Computed values

Crystal  Symmetry  Theory  Remark  Result
Ce(IO3)2F2  Pna21  r2SCAN  -  hole mass (along a) 2.4 m_e; hole mass (along c) 7.8 m_e; hole mass (along b) 21 m_e
Ca3Au9Ga2  Pnnm  r2SCAN  -  mean Bader charge (Ca) 1.49 e; mean Bader charge (Au) -0.61 e; mean Bader charge (Ga) 0.51 e
Ti2PdPt intermetallic  Cmmm  r2SCAN  -  states at Fermi level with spin-orbit coupling 0.72 per eV per atom
Ba5In5Sn intermetallic  P-6m2  r2SCAN  -  states at the Fermi level per eV per atom of its element (Ba 5d) 0.29; states at the Fermi level per eV per atom of its element (In 5s) 0.021; states at the Fermi level per eV per atom of its element (In 5p) 0.29; states at the Fermi level per eV per atom of its element (Sn 5s) 0.004; states at the Fermi level per eV per atom of its element (Sn 5p) 0.44
Ru2Y2B2C  C2/m  r2SCAN  -  absorption of a small sphere in water (400 to 700 nm) 13 μm²/μm³; absorption of a small sphere in water (700 to 1350 nm) 6.1 μm²/μm³
VCrCoPt intermetallic  Pmmm  r2SCAN  -  elastic constant (C11) 196 GPa; elastic constant (C12) 75.3 GPa; elastic constant (C13) 144 GPa; elastic constant (C22) 195 GPa; elastic constant (C23) 121 GPa; elastic constant (C33) 269 GPa
ScZr3Co8 intermetallic  R3m  r2SCAN  -  formation energy -0.23 eV/atom
Ca3PdSn3Ge2  P-62m  r2SCAN  -  width of hyperbolic range 0.00 eV; mean interband ε2 from 800 to 2500 nm 27
rubidium sodium palladium fluoride Rb2NaPdF6  I4/mmm  r2SCAN  -  mean spins with what they induce (Pd) 1 μB
Pu3PtIn3Ge2  P-62m  r2SCAN  -  field gradient Vzz (In) -12.3 ×10²¹ V/m²; field gradient's asymmetry (In) 0.21; quadrupole coupling size (In) 231 MHz; highest NQR line (In) 38.3 MHz; field gradient Vzz (Ge) -13.9 ×10²¹ V/m²; field gradient's asymmetry (Ge) 0.00
Ba4Pd intermetallic  C2/c  r2SCAN+rVV10  -  nearest neighbours (Ba–Pd) 3.11 Å
Mg2ZrPd intermetallic  F-43m  r2SCAN  -  bulk modulus 91 GPa
Y2AsO  R-3m  r2SCAN  -  wavelength (dip in reflectance) 720 nm; reflectance (dip in reflectance) 27 %
Ba2AgGe3  Fddd  r2SCAN  -  mean Bader charge (Ba) 1.26 e; mean Bader charge (Ag) -0.42 e; mean Bader charge (Ge) -0.70 e
SrMgGa3 intermetallic  I-4m2  r2SCAN  -  interband ε2 (3 eV) 16; interband ε2 (5 eV) 5.0
Fe5Pt4 intermetallic  I4/mmm  r2SCAN  metallic, and in good metals electrons carry most of the heat  bulk over shear modulus 3.23; longitudinal sound speed 4.54 km/s; transverse sound speed 2.13 km/s; mean sound speed 2.39 km/s; Debye temperature 297 K; minimum lattice thermal conductivity 0.85 W/(m K)